Simulation summary

AM05 predicts that substitutional gallium on the germanium site in cubic CaYAuGe (#216) (1 of 8 replaced) (remark: doubtful: it includes the strain energy of another functional's geometry) has a ΔE_sub of 0.23 eV.
DFT (PBEsol) gives substitutional hafnium on the tantalum site in tetragonal TaRu3Al2 (#123) (1 of 4 replaced) a ΔE_sub of -0.17 eV.
r2SCAN+SOC predicts that substitutional scandium on the titanium site in orthorhombic TiIrSi (#62) (1 of 8 replaced) (remark: doubtful: it includes the strain energy of another functional's geometry) has a ΔE_sub of -0.39 eV.
SevenNet-l3i5 (machine-learned potential) gives substitutional silver on the gold site (site 1 of 3) in orthorhombic Sr2Au4ZnAl3 (#21) (1 of 12 replaced) a ΔE_sub of 0.76 eV.
PET-OMAD-S (machine-learned potential) gives substitutional selenium on the tellurium site in hexagonal Y4As3Te (#194) (1 of 6 replaced) a ΔE_sub of -0.56 eV.
DFT-LDA gives substitutional cobalt on the aluminum site in 2H-copper aluminum oxide (#194) (1 of 8 replaced) (remark: doubtful: it includes the strain energy of another functional's geometry) a ΔE_sub of 4.93 eV.
HSE06 hybrid DFT predicts that substitutional boron on the carbon site in orthorhombic Si3CGe2 (#20) (1 of 4 replaced) has a ΔE_sub of 0.22 eV.
SevenNet-0 (machine-learned potential) gives substitutional titanium on the platinum site (next to 10 Pt and 2 V) in tetragonal VPt8 (#139) (1 of 24 replaced) a ΔE_sub of -3.11 eV.
DFT (PBEsol) gives Si substituting for Ga (site 1 of 3) in In3Ga3As2Sb4 (Pmm2) (1 in 6) (remark: doubtful) a ΔE_sub of 1.02 eV.
r2SCAN+SOC predicts that substitutional zirconium on the titanium site (next to 3 Se and 3 Te) in trigonal Ti2Pd3Te8Se2 (#156) (1 of 6 replaced) (remark: doubtful: it includes the strain energy of another functional's geometry) has a ΔE_sub of -0.91 eV.
TM predicts that substitutional iridium on the ruthenium site in tetragonal MgSc3Ru2 (#123) (1 of 8 replaced) (remark: doubtful: it includes the strain energy of another functional's geometry) has a ΔE_sub of -0.95 eV.
SevenNet-l3i5 (machine-learned potential) predicts that substitutional cadmium on the zinc site (next to 4 Te) in orthorhombic Zn3STe2 (#21) (1 of 12 replaced) has a ΔE_sub of 0.14 eV.
HSE06+D3(BJ) predicts that substitutional arsenic on the sulfur site (site 1 of 2) in trigonal SnPtS2Te2 (#156) (1 of 8 replaced) has a ΔE_sub of 0.85 eV.
PET-OMAD-S (machine-learned potential) gives Sb substituting for Sn in Ti2Sn (P63/mmc) (1 in 12) a ΔE_sub of -0.25 eV.
r2SCAN meta-GGA predicts that substitutional germanium on the aluminum site in orthorhombic La4AlSn3 (#25) (1 of 4 replaced) has a ΔE_sub of -0.83 eV.
MS0 predicts that Ta substituting for Zr in L12 ZrAl3 (Pm-3m) (1 in 8) (remark: doubtful: it includes the strain energy of another functional's geometry) has a ΔE_sub of 1.44 eV.
r2SCAN+rVV10 predicts that substitutional tungsten on the chromium site in cubic Cr3Ge (#223) (1 of 24 replaced) has a ΔE_sub of 0.38 eV.
PET-OMat-S (machine-learned potential) gives substitutional indium on the manganese site in tetragonal TlCuMnSe2 (#119) (1 of 5 replaced) (remark: not the ground state) a ΔE_sub of 0.66 eV.
r2SCAN meta-GGA predicts that substitutional hydrogen on the oxygen site (site 1 of 2) in trigonal magnesium orthosilicate (Mg2SiO4) (#164) (1 of 24 replaced) has a ΔE_sub of 7.65 eV.
r2SCAN meta-GGA gives substitutional calcium on the magnesium site in rhombohedral MgCd3Zn2O6 (#146) (1 of 4 replaced) a ΔE_sub of -0.68 eV.
HSE06 hybrid DFT predicts that substitutional antimony on the arsenic site in orthorhombic Rb2GeAs2 (#72) (1 of 12 replaced) has a ΔE_sub of 0.33 eV.
r2SCAN meta-GGA gives substitutional cadmium on the aluminum site in tetragonal Pd2CuAl4 (#123) (1 of 16 replaced) a ΔE_sub of 0.94 eV.
mBEEF gives Re substituting for Sn in NiAs-type SnCu (P63/mmc) (1 in 16) (remark: doubtful: it includes the strain energy of another functional's geometry) a ΔE_sub of 3.94 eV.
HSE06 hybrid DFT predicts that Al substituting for Sn (4-fold site) in Pt2AgSn4 (R-3m) (1 in 16) has a ΔE_sub of -0.73 eV.
r2SCAN meta-GGA gives substitutional boron on the carbon site in hexagonal Hf4AuZnC2 (#187) (1 of 8 replaced) a ΔE_sub of 1.24 eV.
MACE-MPA-0 (machine-learned potential) predicts that substitutional palladium on the copper site in trigonal AuCu2InSn4 (#164) (1 of 8 replaced) has a ΔE_sub of -1.09 eV.
WC gives substitutional gold on the silver site (next to 6 Ag and 6 Al) in rhombohedral NiAg2Al5 (#160) (1 of 8 replaced) (remark: doubtful: it includes the strain energy of another functional's geometry) a ΔE_sub of -0.46 eV.
MACE-MPA-0 (machine-learned potential) predicts that substitutional indium on the lutetium site in rhombohedral LiLuC2O6 (#148) (1 of 4 replaced) has a ΔE_sub of 5.60 eV.
OFR2 gives Sn substituting for Zn in Y4Au3Zn (P4/mmm) (1 in 4) (remark: doubtful: it includes the strain energy of another functional's geometry) a ΔE_sub of -0.62 eV.
SOGGA predicts that substitutional cobalt on the copper site in tetragonal LaCu2Sb2Se2O4 (#139) (1 of 8 replaced) (remark: doubtful: it includes the strain energy of another functional's geometry) has a ΔE_sub of 0.27 eV.
r2SCAN meta-GGA gives substitutional lead on the gallium site (4-fold site) in triclinic In4Ga2N5As (#1) (1 of 4 replaced) a ΔE_sub of 1.52 eV.
rMS-RPBEl predicts that substitutional potassium on the strontium site (16-fold site) in monoclinic Sr3Ag11 (#12) (1 of 6 replaced) (remark: doubtful: it includes the strain energy of another functional's geometry) has a ΔE_sub of 1.61 eV.